## monoclinic hafnia in P2_1/c, No. 14, interstitial O (O_i), total magnetic moment 1 μB for q = -1 and 0 μB for q = -2
DD-r2SCAN results
remark: one charge is never the lowest (negative U); the host also self-traps holes; such barriers missed their lab check, and real ones can be far lower
ΔEb for h⁺ capture (Marcus), initial charge state -2: 0.09 eV

## beta-gallium(III) oxide in C2/m, No. 12, Te dopant on an O site (TeO), at the O site with 4 Ga neighbors (average distance 2.01 Å), spin moment 0 μB in the +6 charge state and 1 μB in the +5 charge state, with the +5 charge state in a metastable structure
HSE06 results
remark: it has rearranged away from the named sites; the same atoms are lower as another defect; one charge is never the lowest (negative U); an unsure charge correction; one vibration describes it poorly; the host also self-traps holes; from an extrapolated curve; such barriers missed their lab check, and real ones can be far lower
ΔEb for h⁺ capture (Marcus), initial charge state +5: 0.00 eV

## 4H-SiC in P63mc, Ta on Si's site, on the quasi-cubic site of Si, net spin 0 μB at charge +1 and 1 μB at charge 0
HSE06 results
remark: such barriers missed their lab check, and real ones can be far lower
Marcus electron-capture barrier, q = +1: 0.05 eV

## diamond cubic Si in Fd-3m, S on Si's site next to Sn on Si's site, net spin 1 μB at charge +1 and 0 μB at charge 0
HSE06 results
remark: such barriers missed their lab check, and real ones can be far lower
Marcus electron-capture barrier, q = +1: 0.38 eV

## α-quartz SiO2 in P3221, vacancy of Si, net spin 0 μB at charge -2 and 1 μB at charge -3
HISS results
remark: a lower electronic state was found; an unsure charge correction; one vibration describes it poorly; from an extrapolated curve; such barriers missed their lab check, and real ones can be far lower
Marcus electron-capture barrier, q = -2: 0.16 eV

## alpha-aluminum oxide, Pd dopant on an Al site (PdAl), total magnetic moment 2 μB for q = -1 and 1 μB for q = -2
HSE06 results
remark: such barriers missed their lab check, and real ones can be far lower
Marcus electron-capture barrier, q = -1: 0.13 eV

## gallium(III) nitride (GaN), Ga-on-N antisite (GaN), total magnetic moment 0 μB for q = +4 and 1 μB for q = +3
r2SCAN results
remark: one charge is never the lowest (negative U); such barriers missed their lab check, and real ones can be far lower
Marcus electron-capture barrier, q = +4: 0.67 eV
classical barrier for hole capture at charge state +3 (configuration-coordinate diagram): 0.02 eV
ΔEb for h⁺ capture (Marcus), initial charge state +3: 0.02 eV

## β-Si3N4 in P63/m, Ir on Si's site, net spin 2 μB at charge -1 and 1 μB at charge -2
r2SCAN results
remark: the spin is unsure; the carrier changes its orbital on the way; such barriers missed their lab check, and real ones can be far lower
ΔEb for h⁺ capture (Marcus), initial charge state -2: 2.06 eV

## monoclinic zirconium dioxide, Rh dopant on a Zr site (RhZr), net magnetization 1 μB (q = -4), 0 μB (q = -5), metastable geometry for q = -5
HSE06 results
remark: one charge is never the lowest (negative U); it has rearranged away from the named sites; a lower electronic state was found; one vibration describes it poorly; the host also self-traps holes; such barriers missed their lab check, and real ones can be far lower
ΔEb for h⁺ capture (Marcus), initial charge state -5: 1.94 eV